Crystal	Symmetry	Functional	Calculated minimum direct energy gap [eV]
CsBiTi2O6	#123	r2SCAN+rVV10	2.70
YCuOTe	P4/nmm	DFT-PBE	1.67
Cs2Hg3Ge2S8	P-1	DFT-HSE06	2.98
Ga7As5Se2I2	#44	DFT-HSE06	1.61